r2SCAN+rVV10 run on BaGa2Se4 (space group Cccm) finished: formation energy = -1.27 eV/atom
r2SCAN meta-GGA run on Sc4SeS4 (space group I4/m), wavelength: 633, thickness: 10 finished: redness a* = -10, yellowness b* = -13, chroma C* = 16, share of sunlight that a flat surface absorbs = 60 %, transmittance of daylight through a film 10 nm thick = 82 %, width of the hyperbolic range of photon energy = 0.00 eV
DFT (PBEsol) run on Ti2Ni3Si (space group P63/mmc), (21-30) surface, no spin finished: surface energy = 2.61 J/m2
r2SCAN meta-GGA run on TlCu11Nb4Te16 (space group I-42m) finished: electronic permittivity by r2SCAN = 9.03
r2SCAN meta-GGA run on FeCoSi (10-10) surface (space group P-3m1) finished: surface energy = 2.31 J/m2
r2SCAN meta-GGA run on ScTa2C3 (010) surface (space group Immm) (remark: on (010), with the saddle 0.37 eV below the gas) finished: barrier to splitting gaseous H2O in r2SCAN = 0.00 eV
r2SCAN meta-GGA run on CaSiAsP (space group I212121) finished: calculated least direct gap = 1.81 eV
r2SCAN+rVV10 run on TlAlTe2 (space group I4/mcm) finished: formation energy = -0.55 eV/atom